Computed values

rev-vdW-DF2 on r²SCAN+rVV10 geometries gives one Ar atom in Zr2Al2O7 glass (at one cell's lowest site, centred 2.5 Å from the nearest atom of the undisturbed glass, closest contact Ar to O 2.64 Å) (remark: not checked against measurements; a learned potential made the glass) a solution energy (from the free gas, negative if bound) of 1.24 eV.
RPBE on r²SCAN geometries predicts that Sn_i in trimolybdenum silicide in Pm-3n, #223 (remark: not checked against measurements; it pushes an atom of Si off its site) has a solution energy (against bulk Sn) of 7.13 eV.